Compound & Space group & System & Theory & Average volume per atom [Å³/atom] \\
\hline
RhPdAg4 & Pmmm & - & N12 & 16.1 \\
MoPd$_3$Zn$_2$ & #123 & - & DFT-PBEsol & 14.0 \\
Mn$_2$GaGe & #225 & - & DFT-PBEsol & 12.1 \\
Hg$_4$SiGe$_3$Te$_4$ & #156 & -2.25% isotropic strain within the (0001) plane & hybrid DFT (HSE06) & 28.7 \\
RhPdAs & P4/nmm & - & HISS & 15.2 \\
RbHS & Cmcm & +1% biaxial strain in the (001) plane & DFT (r2SCAN) & 26.3 \\
Cu$_2$ZrTe$_3$ & #12 & under 4 GPa & DFT (r2SCAN) & 23.6 \\
SiGeC$_2$ & #40 & - & DFT (r2SCAN) & 14.2 \\
GeSn4SeTe4 & I4mm & - & DFT (r2SCAN) & 30.7 \\
Pb7SSe5Te & R3m & - & PET-OMat-S (machine-learned potential) & 30.3 \\
RuNiCu4 & P4/mmm & - & hybrid DFT (HSE06) & 11.9 \\
Mg3Sc6HfTi2 & Cmmm & - & hybrid DFT (HSE06) & 22.7 \\